Compound, Space group, System, Method, Transition level above valence band (0/-1) [eV], Transition level below conduction band (0/-1) [eV]
4H-SiC, P6_3mc, "C–O defect pair (C_i–O_i), net spin 0 μB at charge 0 and 1 μB at charge -1, in a metastable form at charge 0", HSE, 1.89, 1.25